Simulation summary

As3MoPTa3 (Cm)
functional: DFT-PBEsol
compression modulus: 200 GPa

AgLaSrTe3 (P2_1/m)
functional: DFT-r2SCAN
compression modulus: 36 GPa

MnRh3Ga2 (P-3m1)
functional: DFT-PBEsol
compression modulus: 211 GPa

HgSe (Cmc21)
functional: DFT-PBEsol
compression modulus: 51 GPa
expt.: HgSe (F-43m): bulk modulus 48.3 GPa

Cs3KRb2S6 (Imm2)
functional: DFT-PBEsol
compression modulus: 15 GPa

yttrium oxide (Y2O3) (C2/m)
functional: DFT-HSE06
compression modulus: 151 GPa
expt.: Y2O3 (Ia-3): bulk modulus 145 GPa

Ba2TaAs3 (Cmcm)
functional: PET-OMAD-S (machine-learned potential)
remark: doubtful: it relaxed to a cell whose proportions differ from the given one's by over 8%
compression modulus: 47 GPa

CoRh3Sc2Sn2 (Fmmm)
functional: MACE-MPA-0 (machine-learned potential)
compression modulus: 138 GPa